DFT results

Formula & Symmetry & System & Method & Result \\
\hline
Ge$_{4}$N$_{8}$SiZr & R3m, rhombohedral & - & PBEsol & static dielectric constant ε$_{0}$ 17.7 \\
K$_{2}$Li$_{4}$Mn$_{2}$O$_{5}$ (potassium lithium manganese oxide) & P2$_{1}$/c, monoclinic & - & r2SCAN & maximum local spin moment 4.270 Bohr magnetons \\
BiSb (bismuth antimonide) & P2$_{1}$/m, monoclinic & - & PBE & bulk elastic modulus 32 GPa \\
ordered HgS$_{0.5}$Se$_{0.5}$ & P3m1, trigonal & (0001)-plane biaxial strain: +2.4% & PBE+D3(BJ) & strain energy 7.550 meV/atom; avg. in-plane stress (+ = tension) 1.825 GPa \\